First-principles data

* Ag2SrCdCl6 (R3): PBEsol static relative permittivity 9.3
* Ag3As4AuCa4 (Imm2): r2SCAN calculated density 6.071 g/cm³, avg. NN distance rNN 2.777 Å, cell length a 4.450 Å, cell length b 15.67 Å, lattice constant c 7.695 Å, mean As-site bond distance (CN = 3) 2.567 Å